DFT results

## KPdU2S4 (space group Cmcm)
r2SCAN results
size of the spin moment per uranium atom with spin-orbit interaction included: 2.12 Bohr magnetons
total spin moment M$_{spin}$ with spin–orbit coupling (SOC): 4.77 μB per formula unit

## CoZnSn (space group Cmcm)
r2SCAN results
size of the spin moment per cobalt atom with spin-orbit interaction included: 0.96 Bohr magnetons

## RbHg$_{2}$FeF$_{8}$ (space group P$\bar{1}$)
r²SCAN+U results
size of the spin moment per iron atom with spin-orbit interaction included: 4.04 Bohr magnetons

## BaGdAgTe$_{2}$Se (space group Cmcm)
r²SCAN+rVV10 results
size of the spin moment per gadolinium atom with spin-orbit interaction included: 6.98 Bohr magnetons

## Tl$_{2}$Cu(SeO$_{3}$)$_{2}$ (space group C2/m)
r²SCAN+U+rVV10 results
size of the spin moment per copper atom with spin-orbit interaction included: 0.66 Bohr magnetons

## FeIr$_{5}$ (space group Cmmm)
r2SCAN results
size of the spin moment per iron atom with spin-orbit interaction included: 3.18 Bohr magnetons

## FeIr3 (space group I4/mmm)
r2SCAN results
size of the spin moment per iron atom with spin-orbit interaction included: 3.20 Bohr magnetons
size of the spin moment per iridium atom with spin-orbit interaction included: 0.15 Bohr magnetons
total spin moment M$_{spin}$ with spin–orbit coupling (SOC): 3.53 μB per formula unit

## K2USe3 (space group C2/m)
r²SCAN+rVV10 results
size of the spin moment per uranium atom with spin-orbit interaction included: 1.91 Bohr magnetons
total spin moment M$_{spin}$ with spin–orbit coupling (SOC): 1.89 μB per formula unit

## SrGdAgTe$_{2}$Se (space group Cmcm)
r²SCAN+rVV10 results
size of the spin moment per gadolinium atom with spin-orbit interaction included: 6.98 Bohr magnetons

## Tl2PaWO6 (space group Fm-3m)
r2SCAN results
size of the spin moment per protactinium atom with spin-orbit interaction included: 0.18 Bohr magnetons
size of the spin moment per tungsten atom with spin-orbit interaction included: 0.31 Bohr magnetons
total spin moment M$_{spin}$ with spin–orbit coupling (SOC): 0.88 μB per formula unit

## Co(IO$_{3}$)$_{2}$·4H$_{2}$O (space group P2$_{1}$/c)
r²SCAN+rVV10 results
size of the spin moment per cobalt atom with spin-orbit interaction included: 2.57 Bohr magnetons
total spin moment M$_{spin}$ with spin–orbit coupling (SOC): 3.00 μB per formula unit

## CeTaO$_{4}$ (space group I4$_{1}$/a)
r²SCAN+U results
size of the spin moment per cerium atom with spin-orbit interaction included: 0.94 Bohr magnetons
total spin moment M$_{spin}$ with spin–orbit coupling (SOC): 0.99 μB per formula unit

## MnGeTe$_{3}$ (space group R$\bar{3}$)
r²SCAN+rVV10 results
size of the spin moment per manganese atom with spin-orbit interaction included: 4.16 Bohr magnetons
total spin moment M$_{spin}$ with spin–orbit coupling (SOC): 4.02 μB per formula unit

## Cm(SO4)Cl (space group P21/c)
r2SCAN results
magnitude of the Cm spin magnetic moment with spin-orbit coupling: 6.31 Bohr magnetons

## CaLaFeSnO$_{6}$ (space group Pc)
r²SCAN+U results
size of the spin moment per iron atom with spin-orbit interaction included: 4.01 Bohr magnetons

## CuMn$_{2}$Te$_{4}$ (space group Fd$\bar{3}$m)
r²SCAN+rVV10 results
size of the spin moment per manganese atom with spin-orbit interaction included: 3.91 Bohr magnetons
total spin moment M$_{spin}$ with spin–orbit coupling (SOC): 7.19 μB per formula unit

## NpGe$_{3}$ (space group Pm$\bar{3}$m)
r2SCAN results
size of the spin moment per neptunium atom with spin-orbit interaction included: 3.14 Bohr magnetons

## HfMnNiAl$_{5}$ (space group I4mm)
r2SCAN results
size of the spin moment per manganese atom with spin-orbit interaction included: 3.01 Bohr magnetons
size of the spin moment per nickel atom with spin-orbit interaction included: 0.20 Bohr magnetons
total spin moment M$_{spin}$ with spin–orbit coupling (SOC): 3.13 μB per formula unit

## Pu$_{3}$GeC (space group P6$_{3}$/mmc)
r2SCAN results
size of the spin moment per plutonium atom with spin-orbit interaction included: 4.26 Bohr magnetons
size of the spin moment per germanium atom with spin-orbit interaction included: 0.30 Bohr magnetons
size of the spin moment per carbon atom with spin-orbit interaction included: 0.32 Bohr magnetons
total spin moment M$_{spin}$ with spin–orbit coupling (SOC): 15.53 μB per formula unit

## EuNpO$_{4}$(OH)·H$_{2}$O (space group P$\bar{1}$)
r2SCAN results
size of the spin moment per europium atom with spin-orbit interaction included: 6.03 Bohr magnetons
total spin moment M$_{spin}$ with spin–orbit coupling (SOC): 6.29 μB per formula unit

## CsAgNpSe$_{3}$ (space group Cmcm)
r²SCAN+rVV10 results
size of the spin moment per neptunium atom with spin-orbit interaction included: 2.94 Bohr magnetons
total spin moment M$_{spin}$ with spin–orbit coupling (SOC): 2.88 μB per formula unit

## Mo2NiPt (space group Pmm2)
r2SCAN results
size of the spin moment per nickel atom with spin-orbit interaction included: 0.23 Bohr magnetons
total spin moment M$_{spin}$ with spin–orbit coupling (SOC): 0.26 μB per formula unit

## CrPd2Pt5 (space group I4/mmm)
r2SCAN results
size of the spin moment per chromium atom with spin-orbit interaction included: 3.05 Bohr magnetons

## Sr6AmO8 (space group Fm-3m)
r2SCAN results
size of the spin moment per americium atom with spin-orbit interaction included: 4.39 Bohr magnetons
total spin moment M$_{spin}$ with spin–orbit coupling (SOC): 4.84 μB per formula unit